| Compound | System | Method | Remark | Result |
|---|---|---|---|---|
| gas-phase reaction HfBr4 → HfBr3 + Br | - | rev-vdW-DF2//PBE0-D3(BJ) | not checked against measurements | reaction enthalpy at 298 K 434.3 kJ/mol |
| bimolecular oxidative-addition reaction between Pt(CH₃)₂(g) and HCl(g) producing PtH(CH₃)₂Cl(g) | - | CCSD(T)//ωB97X-D3(BJ) | the same calculation in ωB97M-V missed its lab check on transition metals' reaction enthalpies | enthalpy of reaction at 298 K -99.9 kJ/mol |
| gas-phase reaction HF + cyclo[OSiH2OSiH2OSiH2OSiH2] → HOSiH2OSiH2OSiH2OSiH2F | second reactant: a molecular model of a siloxane ring of four Si; surface modeled: silica | PBE0-D3(BJ)//ωB97X-D3(BJ) | not checked against measurements | enthalpy of reaction at 298 K -38.9 kJ/mol |
| gas-phase reaction RuCl2(CO)3 → RuCl(CO)3 + Cl | - | RPBE//PBE0-D3(BJ) | not checked against measurements | reaction enthalpy at 298 K 283.6 kJ/mol |